{"formula": "wurtzite GaN", "sg": "P63mc", "case": "Fe on Ga's site next to Li on Ga's site, charge 0, spin 5/2, about C1 symmetry, nucleus: N with 3 Ga at 1.94 to 1.96 Å and 1 Li at 2.30 Å, 3.84 Å from the atom with the most spin", "xc": "PBEsol on HSE06 geometries", "remark": "the ground state is unsure; may be spin-contaminated; not a gapped ground state in this method", "isotropic ¹⁴N hyperfine coupling a [MHz]": 2.91, "axial ¹⁴N hyperfine coupling b (A∥ = a + 2b) [MHz]": 4.58, "quadrupole coupling eQVzz/h of ¹⁴N [MHz]": 1.85, "net spin on the atom (in its Voronoi cell) [electrons]": 0.499}
{"formula": "c-BN", "case": "Cu incorporated on the B sublattice, charge -1, spin 1/2, about Cs symmetry, nucleus: N with 3 B at 1.49 to 1.51 Å and 1 Cu at 1.82 Å, 1.82 Å from the atom with the most spin", "xc": "PBEsol on HSE06 geometries", "isotropic ¹⁴N hyperfine coupling a [MHz]": 3.31, "axial ¹⁴N hyperfine coupling b (A∥ = a + 2b) [MHz]": 5.10, "quadrupole coupling eQVzz/h of ¹⁴N [MHz]": -1.56, "net spin on the atom (in its Voronoi cell) [electrons]": 0.083}
{"formula": "wurtzite AlN", "case": "Li substitutional on Al adjacent to a Li substitutional on Al (Li_Al–Li_Al), charge -1, spin 1/2, about C1 symmetry, nucleus: N with 4 Al at 1.88 to 1.90 Å, 3.48 Å from the atom with the most spin", "xc": "HSE06", "remark": "the ground state is unsure", "isotropic ¹⁴N hyperfine coupling a [MHz]": 4.88, "axial ¹⁴N hyperfine coupling b (A∥ = a + 2b) [MHz]": 1.27, "quadrupole coupling eQVzz/h of ¹⁴N [MHz]": 0.20, "field-gradient asymmetry η": 0.56, "net spin on the atom (in its Voronoi cell) [electrons]": 0.022, "net s spin on the atom (in its PAW sphere) [electrons]": 0.002}